baddeleyite-type HfO2, C(O)-In(Hf) complex, charge 0, spin 1/2, on the O site with 3 Hf at a mean 2.08 Å, about C1 symmetry, nucleus: O with 2 Hf at 1.98 to 2.05 Å and 1 In at 2.16 Å, 2.78 Å from the atom with the most spin by DD-PBE0 on HSE06 geometries -> a_iso(¹⁷O) -12.9 MHz, anisotropic ¹⁷O hyperfine coupling constant b (A∥ = a + 2b) -2.77 MHz, ¹⁷O CQ -1.03 MHz, net spin within the atom's Voronoi cell 0.019 electrons
m-ZrO2, Se(O) center, charge +1, spin 1/2, on the O site with 3 Zr at a mean 2.09 Å, about C1 symmetry, nucleus: O with 4 Zr at 2.18 to 2.28 Å, 2.85 Å from the atom with the most spin by HSE (remark: this charge is never the stable one) -> a_iso(¹⁷O) -24.6 MHz, anisotropic ¹⁷O hyperfine coupling constant b (A∥ = a + 2b) -8.78 MHz, ¹⁷O CQ -0.65 MHz, EFG asymmetry (Vxx − Vyy)/Vzz 0.32, net spin within the atom's Voronoi cell 0.061 electrons, atomic s spin population ρs (PAW sphere) 0.003 electrons
alpha-Al2O3, Co(i) center, charge 0, spin 1/2, about C1 symmetry, nucleus: O with 4 Al at 1.84 to 1.94 Å, 2.53 Å from the atom with the most spin by DD-PBE0 on HSE06 geometries (remark: this charge is never the stable one) -> a_iso(¹⁷O) 56.1 MHz, anisotropic ¹⁷O hyperfine coupling constant b (A∥ = a + 2b) 4.24 MHz, ¹⁷O CQ 2.96 MHz, net spin within the atom's Voronoi cell -0.038 electrons